First-principles data

| Compound | Symmetry | Case | Method | Remark | Result |
|---|---|---|---|---|---|
| HfTiPdCu(110) surface | No. 99 | 9.1-Å-thick slab | hybrid DFT (HSE06) | - | work function φ 4.2 eV |
| Hf2Zr3TiN6 | No. 12 | hafnium-site tantalum, on 1 of 6 sublattice sites | hybrid DFT (HSE06) | doubtful | substitution energy 1.5 eV |
| RbCeSe2 | R-3m | (11-20) surface, 4.3 Å film | DFT (r2SCAN) | doubtful: the cell isn't fully relaxed | largest local spin magnetic moment μ_spin 0.988 Bohr magnetons |
| HfSn2S3Se3 | No. 146 | ultrathin sheet, 2-layer | optPBE-vdW | doubtful | E_vac − E_VBM 6.1 eV |